1. perovskite NaNbO3, stress-free, space group R3c, pseudocubic axes a ≤ b ≤ c, single domain at 0 K and fixed strain: DFT-LDA (remark: the same calculation in r2SCAN+rVV10 missed its lab check; functionals give different space groups; the cell is polar, so this may be a frozen ferroelectric's response) ε<sub>r</sub> along c between E = −1 and +1 MV/cm 53.5, field-induced polarisation along c at 1 MV/cm, stiffer sense 3.88 μC/cm², U<sub>stored</sub> (1 MV/cm, E ∥ c, stiffer polarity) 1.83 J/cm³, induced dipole moment per unit volume at 1 MV/cm along +c or −c, whichever is dielectrically softer 5.42 μC/cm², W<sub>st</sub> at 1 MV/cm (field along the softer of ±c) 2.89 J/cm³
2. 16-formula-unit rock-salt MgO supercell with 1 Sc_Mg and 1 N_O, most stable configuration found, fully relaxed (zero stress), space group I4mm, a ≤ b ≤ c in pseudocubic setting, single domain, clamped, 0 K: DFT-LDA (remark: not checked against measurements; r2SCAN+rVV10 misses the rise in permittivity seen in real (Be,Mg)O films) ε<sub>r</sub> along c between E = −1 and +1 MV/cm 10.9, ΔP<sub>c</sub> at 1 MV/cm 0.88 μC/cm², W<sub>st</sub> (1 MV/cm, E ∥ c) 0.44 J/cm³
3. periodic (111) heterostructure of alternating BaTiO<sub>3</sub> and BaSnO<sub>3</sub> perovskite layers, 1 and 1 cation planes in turn, stress-free, space group Fm-3m, pseudocubic axes a ≤ b ≤ c, single domain at 0 K and fixed strain: DFT-LDA (remark: the same calculation in r2SCAN+rVV10 missed its lab check) finite-field dielectric constant along the stacking direction between ±1 MV/cm 29.0, change in cross-plane polarization from 0 to 1 MV/cm 2.48 μC/cm², capacitive energy density with an electric field of 1 MV/cm across the layers 1.23 J/cm³
4. Be-substituted rocksalt MgO (6 Be_Mg per 16-f.u. cell), 0 K clamped monodomain response, lowest-energy atomic arrangement found, zero-stress geometry in P1, axes a<sub>pc</sub> ≤ b<sub>pc</sub> ≤ c<sub>pc</sub>: GGA-PBEsol (remark: not checked against measurements; the rock-salt cell is probably only metastable; the rock-salt cell is far from its ideal form; r2SCAN+rVV10 misses the rise in permittivity seen in real (Be,Mg)O films) ε<sub>r</sub> along c between E = −1 and +1 MV/cm 24.5, field-induced polarisation along c at 1 MV/cm, stiffer sense 1.90 μC/cm², U<sub>stored</sub> (1 MV/cm, E ∥ c, stiffer polarity) 0.92 J/cm³, induced dipole moment per unit volume at 1 MV/cm along +c or −c, whichever is dielectrically softer 2.26 μC/cm², W<sub>st</sub> at 1 MV/cm (field along the softer of ±c) 1.16 J/cm³
5. TiO<sub>2</sub>:P (rutile, 4 P_Ti and 1 V_Ti in 12 formula units), minimum-energy configuration among those tried, relaxed to σ = 0, SG C2, ideal rutile axes a ≤ b, one domain, 0 K, constant strain: DFT-LDA (remark: the same calculation in r2SCAN+rVV10 missed its lab check; the rutile cell is partly reconstructed; undoped rutile TiO2 comes out much too soft) ε<sub>r</sub> along c between E = −1 and +1 MV/cm 20.0, ΔP<sub>c</sub> at 1 MV/cm 1.68 μC/cm², W<sub>st</sub> (1 MV/cm, E ∥ c) 0.84 J/cm³
6. anatase TiO<sub>2</sub> co-doped with 1 Lu on Ti and 1 F on O sites per 16 formula units, lowest-energy arrangement found, σ = 0, space group Pm, anatase reference axes with a ≤ b, monodomain at 0 K, constant strain: GGA-PBEsol (remark: the same calculation in r2SCAN+rVV10 missed its lab check; functionals disagree on whether it's polar; seems to include a switch that may be irreversible; the cell is polar, so this may be a frozen ferroelectric's response) differential permittivity along b averaged over fields from −1 to +1 MV/cm 88.8, polarization change ΔP along b under a field of 1 MV/cm applied in the stiffer sense 6.06 μC/cm², W<sub>st</sub> (1 MV/cm, E ∥ b, stiffer sense) 2.90 J/cm³, field-induced polarization at 1 MV/cm along b in the softer sense 9.48 μC/cm², stored energy density ∫E dP from 0 to 1 MV/cm along b, on the softer side of the P–E curve 3.05 J/cm³
7. halite-structure MgO with 1 Al plus 1 Li on the Mg sublattice, 16 formula units per cell, most stable configuration found, fully relaxed (zero stress), space group I4/mmm, a ≤ b ≤ c in pseudocubic setting, single domain, clamped, 0 K: DFT-LDA (remark: not checked against measurements; r2SCAN+rVV10 misses the rise in permittivity seen in real (Be,Mg)O films) differential permittivity along b averaged over fields from −1 to +1 MV/cm 10.1, change in polarization along b on applying 1 MV/cm 0.81 μC/cm², stored energy density U under an electric field of 1 MV/cm along b 0.40 J/cm³
8. perovskite BaTiO3 with 1 Pb for Ba in 8 formula units, stress-free, space group R3m, pseudocubic axes a ≤ b ≤ c, single domain at 0 K and fixed strain: DFT-LDA (remark: the same calculation in r2SCAN+rVV10 missed its lab check; seems to include a switch that may be irreversible; the cell is polar, so this may be a frozen ferroelectric's response) ε<sub>r</sub> along c between E = −1 and +1 MV/cm 294, field-induced polarisation along c at 1 MV/cm, stiffer sense 7.03 μC/cm², U<sub>stored</sub> (1 MV/cm, E ∥ c, stiffer polarity) 3.18 J/cm³, induced dipole moment per unit volume at 1 MV/cm along +c or −c, whichever is dielectrically softer 44.86 μC/cm², W<sub>st</sub> at 1 MV/cm (field along the softer of ±c) 4.20 J/cm³